Simulation summary

DFT (r2SCAN) predicts that Ca5Al9 (R-3m) has a CIE L* of 81, an a* coordinate in CIELAB color space of -1, a CIELAB yellow-blue coordinate b* of -2 and a CIELAB chroma of 3.
DFT (r2SCAN) predicts that PtAu (R-3m) has a CIE L* of 84, an a* coordinate in CIELAB color space of -1, a CIELAB yellow-blue coordinate b* of 5 and a CIELAB chroma of 5.
DFT (r2SCAN) predicts that HfZrAu2Ga2 (P-6m2) has a CIE L* of 79, an a* coordinate in CIELAB color space of -4, a CIELAB yellow-blue coordinate b* of 5 and a CIELAB chroma of 6.
DFT (r2SCAN) predicts that HfRhPtIn (F-43m) has a CIE L* of 66, an a* coordinate in CIELAB color space of -4, a CIELAB yellow-blue coordinate b* of -9 and a CIELAB chroma of 10.
DFT (r2SCAN) gives YAgP2 (P4/nmm) a CIE L* of 71, an a* coordinate in CIELAB color space of -3, a CIELAB yellow-blue coordinate b* of 4 and a CIELAB chroma of 6.
DFT (r2SCAN) gives Ti2RuPd (P4/mmm) a CIE L* of 73, an a* coordinate in CIELAB color space of 3, a CIELAB yellow-blue coordinate b* of -4 and a CIELAB chroma of 5.
DFT (r2SCAN) predicts that Y2IrB6 (Pbam) has a CIE L* of 71, an a* coordinate in CIELAB color space of 0.00, a CIELAB yellow-blue coordinate b* of 2 and a CIELAB chroma of 2.
DFT (r2SCAN) gives Ca2Cu6Ge5 (I4/mmm) a CIE L* of 71, an a* coordinate in CIELAB color space of 20, a CIELAB yellow-blue coordinate b* of 13 and a CIELAB chroma of 23.